DFT results

We ran r²SCAN+rVV10 on MoIr2Si2 (P-3m1) and found that its density of states within about 0.2 eV of the Fermi level is 0.663 states/eV per atom.

We ran r²SCAN+SOC on SrYPt2Zn (F222) and found that its volume is 23 Å³ per atom.

We ran PET-OMat-S (machine-learned potential) on HfTa2MoO6 (R3) and found that its lowest optical phonon at the zone centre (negative if imaginary) is 56.61 cm⁻¹.

When Ti2CN (Pmma) is calculated with DFT (PBEsol), the resistivity at 300 K is 31 μΩ cm.